According to r²SCAN+rVV10, the potassium cadmium telluride K$_{12}$Cd$_{6}$Te$_{11}$ in No. 8 has a net magnetic moment μ of 0.00 μ_B/atom.
According to DFT-r2SCAN, GeNa$_{2}$O$_{3}$ in No. 12 has a net magnetic moment μ of 0.00 μ_B/atom.
At the DFT-r2SCAN level, GeMgSi$_{2}$Y$_{4}$ in No. 140 (remark: the magnetic order is undecided) shows a net magnetic moment μ of 0.09 μ_B/atom.
According to DFT-r2SCAN, the tungsten molybdenum germanide W$_{5}$Mo$_{2}$Ge$_{2}$ in No. 139 has a net magnetic moment μ of 0.00 μ_B/atom.
At the r²SCANh level, Zn16SnSi15N32 in P1 shows a net magnetic moment μ of 0.00 μ_B/atom.
At the DFT-r2SCAN level, Fe2NiSi3 in P212121 shows a net magnetic moment μ of 0.00 μ_B/atom.
At the DFT-r2SCAN level, the zirconium molybdenum carbide ZrMo$_{2}$C$_{2}$ in No. 166 shows a net magnetic moment μ of 0.00 μ_B/atom.
According to DFT-r2SCAN, Ni$_{2}$PtCu$_{2}$Al$_{5}$ intermetallic in No. 166 has a net magnetic moment μ of 0.00 μ_B/atom.
According to DFT-r2SCAN, Mo$_{5}$CuZn$_{3}$Al$_{11}$ intermetallic in No. 5 has a net magnetic moment μ of 0.00 μ_B/atom.
At the r²SCAN+D4 level, C$_{2}$GeLu$_{4}$ in No. 166 (remark: the magnetic order is undecided) shows a net magnetic moment μ of 0.06 μ_B/atom.
At the DFT-r2SCAN level, CrFKO$_{3}$ in No. 1 shows a net magnetic moment μ of 0.00 μ_B/atom.
According to r²SCAN+rVV10, Cs12Ag5CuSnTa5Te20Se4 in F222 has a net magnetic moment μ of 0.00 μ_B/atom.